First-principles data

Compound  Case  Functional  Largest lasting moment of a d shell in the paramagnet [μB]  Largest instantaneous moment of a d shell [μB]  Mass enhancement of the quasiparticles
TiNbO$_{4}$  slab model of the (110) surface, ~7 Å slab cut parallel to the {100} planes of the tetragonal parent structure  PBEsol+DMFT  0.270  1.443  1.184